Simulation summary

LC-ωPBE-D3(BJ)/SMD//B3LYP-D4 run on the aqueous cleavage of the Al-O bond of Al(OH)2(H2O)-OSi(OH)3 (a cluster model of a silicate of Al) by HF with H3O⁺, 3 further explicit waters, etchant at 1 mol/L, its parts already together, a path on which the metal first binds the new group (remark: this method missed its lab check; includes the metal's uptake of water; the metal may hold too few waters; forms with a further bridge, which can be much lower, were left out) finished: Gibbs energy change ΔG for forming the prereaction complex from the separated reactants at 25 °C = -61.4 kJ/mol, TS3 free energy vs. free reactants (Al-O bond rupture, 25 °C) = -27.8 kJ/mol
ωB97X-D3(BJ) run on gas-phase proton-transfer reaction WOF₂I₂ + HI → WOFI₃ + HF finished: entropy of the singlet transition state relative to the separated reactants at 298 K and 1 bar = -146.6 J/(mol K), zero-point energy of the singlet transition state relative to the separated reactants = -0.3 kJ/mol
HSE06 run on MgO, N–vacancy complex (N_{O}–V_{Mg}), charge 0, spin 1/2, about Cs symmetry, nucleus: O with 1 N at 1.42 Å and 3 Mg at 1.99 to 2.29 Å, 1.42 Å from the atom with the most spin (remark: this charge is never the stable one) finished: smallest-magnitude principal value of the ¹⁷O hyperfine tensor = 11.9 MHz, intermediate-magnitude principal value of the ¹⁷O hyperfine tensor = 14.7 MHz, largest-magnitude principal value of the ¹⁷O hyperfine tensor = -93.5 MHz, core contribution to the ¹⁷O Fermi contact term = 27.8 MHz
HSE06 run on alpha-Ga2O3 (R-3c), S on O's site (remark: a further charge may be stable) finished: maximum stable charge state = 6 e, lowest thermodynamically stable charge state = 0.00 e
optB88-vdW//rev-vdW-DF2 run on CH₃OH* → CH₂OH* + H* on acac-precovered Mo(110) (2.3 acac/nm²), 1.75 nm² cell, acac: acetylacetonate (remark: not checked against measurements; the layer has a lower arrangement that the search missed) finished: energy of reaction with all species adsorbed separately = 0.19 eV
PBEsol run on diamond-cubic Ge (Fd-3m), Al on Ge's site next to Sb on Ge's site, at the measured lattice, charge 0, C3v symmetry, local vibrational mode: the 2nd highest of 2, mainly a stretch of Sb-Al finished: vibrational wavenumber in the harmonic approximation using a cell with 64 sites and a single k point = 320 cm⁻¹
LDA run on non-polar orthorhombic (Pbcn) HfO2 with Se on 3.12% of the anion sites, Hf₃₂O₆₂Se₂ periodic cell, no epitaxial constraint, relaxed lattice (remark: not checked against measurements) finished: min(apc, bpc, cpc) = 4.941 Å, middle pseudocubic lattice parameter = 5.172 Å, largest of the three pseudocubic cell lengths = 5.648 Å
harmonic transition-state theory on optB88-vdW//rev-vdW-DF2 run on the reaction C2H2* → CHC* + H* on Al/Cu-terminated θ-CuAl2(101) (remark: the same calculation in rev-vdW-DF2 missed its lab check on barriers) finished: log10 of the rate constant of the forward reaction in s⁻¹ at 200 °C = -3.9, log10 of the rate constant of the forward reaction in s⁻¹ at 300 °C = -0.8, log10 of the rate constant of the forward reaction in s⁻¹ at 400 °C = 1.3, log10 of the backward rate constant in site⁻¹ s⁻¹ at 300 °C and unit coverages = 4.3, log10 of the reactive sticking coefficient at 300 °C = -0.7
LDA run on layered hexagonal (held flat) AlN with Hf on 6.25% of the cation sites and compensating vacancies on 2.08% of the cation sites, clamped to the wurtzite phase's (0001) plane at +1% biaxial strain, one quasi-random Al44Hf3N48 cell (remark: not checked against measurements) finished: energy difference from the wurtzite film, E − E_film(wurtzite) = 255.2 meV per formula unit
transition-state theory with Eckart tunneling on ωB97M-V//ωB97X-D3(BJ) run on the gas-phase protolysis Nb((CH3)3CN)(N(CH3)2)3 + CH3OH → Nb((CH3)3CN)(N(CH3)2)2(CH3O) + HN(CH3)2 (remark: this method missed its lab check on rates; overstated, as the saddle lies below the reactants) finished: log10 of the high-pressure-limit rate constant (cm³ molecule⁻¹ s⁻¹) at 100 °C = -12.1, log10 of the high-pressure-limit rate constant (cm³ molecule⁻¹ s⁻¹) at 200 °C = -12.7, log10 of the high-pressure-limit rate constant (cm³ molecule⁻¹ s⁻¹) at 300 °C = -13.0, log10 of the high-pressure-limit rate constant (cm³ molecule⁻¹ s⁻¹) at 400 °C = -13.2
PBEsol run on bare Ru(0001), band of the W-C stretch of C bonded to O and W (mixed with the skeletal bend at C bonded to O and Ru; 2 modes per cell) at the reacting site after the step W(CO)5* → W(CO)4* + CO* (earlier: W(CO)6 dissociates at its bond to CO), 1.0 nm² cell (remark: the product may have lower forms) finished: mean bond distance of the stretching bonds = 2.017 Å
DD-r2SCAN run on monoclinic HfO₂ (P2₁/c, No. 14), Sn–Cu complex (Sn_{Hf}–Cuᵢ), most stable geometry for each charge state (remark: not checked against measurements) finished: relaxation volume (charge state -1, electron reservoir at the VBM) = 19.6 Å^3, relaxation volume in charge state -1 with the Fermi level at the conduction band minimum = 18.4 Å^3, slope of defect formation energy vs. (001) biaxial tensile strain, charge state -1, Fermi level at VBM = -349 meV/%, dE_f/dε (uniaxial stress ∥ [100], tensile ε > 0, q = -1, EF = E_VBM) = -155 meV/%